DFT results

G0W0 from r2SCAN gives CaY2HfSe6 in C2/m (start: r²SCAN, carriers: electrons) a me* (G0W0, lightest direction) of 0.39 m₀, a largest principal electron effective mass (G₀W₀) of 1.59 m₀, an assured m*_DOS,e (G₀W₀) of 0.84 m₀, an n-type Fermi surface complexity factor Nv*K* from G0W0 of 1.8 and an assured Fermi surface complexity factor for electrons from G0W0 of 1.4.
G0W0 from r2SCAN gives BaCaMgP2 in Cmc21 (start: r²SCAN, carriers: electrons) a me* (G0W0, lightest direction) of 0.20 m₀, a largest principal electron effective mass (G₀W₀) of 1.15 m₀, an assured m*_DOS,e (G₀W₀) of 0.55 m₀, an n-type Fermi surface complexity factor Nv*K* from G0W0 of 1.5 and an assured Fermi surface complexity factor for electrons from G0W0 of 1.5.
G0W0 from r2SCAN gives Ga3BN4 in Cm (start: r²SCAN, carriers: electrons) a me* (G0W0, lightest direction) of 0.28 m₀, a largest principal electron effective mass (G₀W₀) of 0.33 m₀, an assured m*_DOS,e (G₀W₀) of 0.29 m₀, an n-type Fermi surface complexity factor Nv*K* from G0W0 of 1 and an assured Fermi surface complexity factor for electrons from G0W0 of 1.
G0W0 from r2SCAN gives Ba2(SO4)2·H2O in P31 (start: r²SCAN, carriers: electrons) a me* (G0W0, lightest direction) of 0.54 m₀, a largest principal electron effective mass (G₀W₀) of 0.55 m₀, an assured m*_DOS,e (G₀W₀) of 0.53 m₀, an n-type Fermi surface complexity factor Nv*K* from G0W0 of 1 and an assured Fermi surface complexity factor for electrons from G0W0 of 1.
G0W0 from HSE06 predicts that Cu5InSi2Se8 in P1 (start: HSE06, carriers: electrons) has a me* (G0W0, lightest direction) of 0.14 m₀, a largest principal electron effective mass (G₀W₀) of 0.18 m₀, an assured m*_DOS,e (G₀W₀) of 0.15 m₀, an n-type Fermi surface complexity factor Nv*K* from G0W0 of 0.9 and an assured Fermi surface complexity factor for electrons from G0W0 of 0.9.